## ordered V3Te0.5Se0.5 (P3), under an applied pressure of 3 GPa
PET-OMAD-S (machine-learned potential) results
volume: 13.3 Å³/atom

## O6 Ru1 Sr2 Zn1 (C2/m)
PBEsol+DMFT results
largest lasting moment of a d shell in the paramagnet: 1.412 μB
largest instantaneous moment of a d shell: 2.097 μB

## Al8 Pb1 (I4/mmm)
HSE06 results
density of states within about 0.2 eV of the Fermi level: 0.372 states/eV per atom

## Ba2 Hg1 Mo1 O6 (Fm-3m)
PBEsol results
formation energy: -2.13 eV/atom

## Ta2GaC MAX phase (P63/mmc)
HSE06 results
density of states within about 0.2 eV of the Fermi level: 0.291 states/eV per atom

## C3 Te8 (P-1), under an applied pressure of 1 GPa
HSE06+D3 results
volume: 28.1 Å³/atom

## F6 Fr2 Ni1 (Fm-3m)
PBEsol results
remark: without LO-TO splitting
highest zone-center phonon frequency: 622 cm-1

## Ga4 Mn1 Ni5 (P4/mmm)
SOGGA results
density of states within about 0.2 eV of the Fermi level: 0.523 states/eV per atom
spin polarisation near the Fermi level: -8.37 %
largest spin moment on one atom: 3.376 μB

## ordered Mg0.25Cd0.75S (R3m)
HSE12 results
theoretical band gap: 2.79 eV

## Ba1 Cl6 Pd1 (R-3m)
PET-OMat-S+D3(BJ) (machine-learned potential) results
shear modulus (Hill average): 11.05 GPa
Young's modulus (Hill average): 29.13 GPa
elastic constant C11: 30.71 GPa
elastic constant C12: 19.51 GPa
elastic constant C13: 21.15 GPa
elastic constant C33: 73.08 GPa

## magnesium germanium nitride (MgGeN2) (Cm)
r2SCAN results
volume: 11.8 Å³/atom

## O3 Sr1 Ta1 (I4/mcm)
r2SCAN results
lattice constant a: 5.698 Å
lattice constant c: 8.090 Å
density: 8.004 g/cm³
mean distance to the nearest neighbour: 2.166 Å

## Cu1 Ga2 Mn1 Pt2 Ti2 (P-4m2)
PBEsol results
density of states within about 0.2 eV of the Fermi level: 0.495 states/eV per atom
shear modulus (Hill average): 58.15 GPa
Young's modulus (Hill average): 158.6 GPa
elastic constant C11: 262.1 GPa
elastic constant C12: 135.2 GPa
elastic constant C13: 183.7 GPa

## C8H7BrO2 (P-1), under biaxial strain of +1% in the (001) plane
HSE06+D3(BJ) results
theoretical band gap: 3.42 eV

## As1 Bi1 La1 Lu1 (R3m), under biaxial strain of +3% in the (0001) plane
r2SCAN results
volume: 30.5 Å³/atom

## Cu1 F6 Ge1 Rb1 (P312)
LDA results
volume: 15.3 Å³/atom